DFT results

| compound | space group | case | theory | remark | result |
|---|---|---|---|---|---|
| InPd<sub>2</sub>Ti | Fm-3m | - | DFT-HSE06 | - | bulk modulus 157 GPa |
| In<sub>4</sub>PSb<sub>3</sub> | P-4m2 | - | DFT-r2SCAN | doubtful: two programs disagree under PBEsol | orientation-averaged phonon thermal conductivity at 300 K 10.59 W/m-K; lattice thermal conductivity κ<sub>⊥</sub> (normal to c) at 300 K 11.50 W/m-K; κ<sub>L</sub>,c(300 K) 8.765 W/m-K; average κ<sub>L</sub> at 300 K (isotopically pure) 10.63 W/m-K |
| Cd4HgZnS6 | P3m1 | - | r2SCAN+SOC | - | calculated band gap 1.06 eV |
| ZnK₂MgH₄F₂ | No. 139 | - | DFT-r2SCAN | - | hole eff. mass (directional harmonic avg.) 0.555 m_0; maximum zone-centre phonon frequency ω<sub>max</sub> of the modelled cell 1500 cm^-1 |
| InCdLi<sub>2</sub> | F-43m | - | DFT (LDA) | - | DOS within ~0.2 eV of E<sub>F</sub> 0.244 states/eV per atom; average Fermi velocity 11.23 10⁵ m/s |
| NiAu2 | I4/mmm | - | BEEF-vdW | - | elastic stiffness coefficient c<sub>44</sub> 59.23 GPa; ν<sub>VRH</sub> 0.397; longitudinal acoustic velocity (polycrystalline average) 3.268 km s⁻¹; isotropic aggregate V<sub>S</sub> 1.350 km s⁻¹; elastic Debye temperature θ<sub>D</sub> 180.3 K |
| Zn<sub>3</sub>Mg<sub>3</sub>Se<sub>4</sub>Te<sub>2</sub> | P3m1 | - | DFT-r2SCAN | - | ΔH<sub>f</sub> -1.04 eV per atom |
| Rb<sub>4</sub>SSe | R-3m | - | PET-OMAD-S (machine-learned potential) | - | atomic volume 39.7 Å³/atom |
| Cd<sub>2</sub>Mg<sub>2</sub>S<sub>3</sub>Se | Cm | - | DFT-r2SCAN | - | density 3.744 g/cc; average nearest-neighbor distance 2.489 Å; length of lattice vector a 15.18 Å; b-axis lattice constant 4.147 Å; cell parameter along the c axis 7.147 Å; conventional-cell β 117.8 degrees |
| delafossite AlCuO<sub>2</sub> | R-3m | - | DFT (LDA) | - | calculated band gap 1.99 eV |
| Cd<sub>5</sub>S<sub>2</sub>Se<sub>3</sub> | R3m | - | DFT-PBEsol | - | atomic volume 26.7 Å³/atom |
| Cr<sub>2</sub>Mo<sub>3</sub>VW<sub>2</sub> | I4mm | - | MACE-MPA-0 (machine-learned potential) | - | atomic volume 14.6 Å³/atom |
| HfSc<sub>2</sub>SrO<sub>6</sub> | P-3m1 | - | PET-OMAD-S (machine-learned potential) | - | atomic volume 13.3 Å³/atom |
| Hg4Zn3Se2Te5 | R3m | +2.4% biaxial strain in the (11-20) plane | Stillinger-Weber (force field) | - | elastic strain energy 7.685 meV per atom; ⟨σ<sub>∥</sub>⟩ (tension positive) 1.693 GPa |
| Mg<sub>2</sub>Ca<sub>6</sub>N | Fm-3m | - | DFT (LDA) | - | ν<sub>VRH</sub> 0.300; longitudinal acoustic velocity (polycrystalline average) 5.035 km s⁻¹; isotropic aggregate V<sub>S</sub> 2.692 km s⁻¹; elastic Debye temperature θ<sub>D</sub> 293.9 K |
| CuNa<sub>2</sub>AsS<sub>4</sub> | I-42m | - | DFT-r2SCAN | - | atomic volume 22.7 Å³/atom |
| Mn2Au3Cu | P4/mmm | - | DFT-r2SCAN | - | ΔH<sub>f</sub> -0.24 eV per atom |
| HfZnN<sub>2</sub> | P3m1 | - | DD-r2SCANH | - | calculated band gap 3.50 eV |
| GaNiAu<sub>2</sub> | P4/mmm | - | DFT-r2SCAN | - | atomic volume 15.0 Å³/atom |
| Cs4Sn4Br5Cl7 | Pm | - | r2SCAN+D3(BJ) | - | mean high-frequency relative permittivity 3.556; orientationally averaged refractive index in the long-wavelength limit 1.886 |
| NbIn | P21/m | - | BLYP | - | calculated band gap 0.00 eV |
| AlZn<sub>2</sub>Rh<sub>4</sub>Hf | P4/mmm | - | DFT-PBEsol | - | ΔH<sub>f</sub> -0.82 eV per atom |
| Ga<sub>3</sub>AlPd<sub>4</sub>Y<sub>2</sub> | Amm2 | - | DFT-HSE06 | - | DOS within ~0.2 eV of E<sub>F</sub> 0.527 states/eV per atom |
| CuRbS | I4/mmm | initially I-4m2 | DFT-PBEsol | without LO-TO splitting | highest-frequency Γ mode without LO–TO splitting 423 cm^-1 |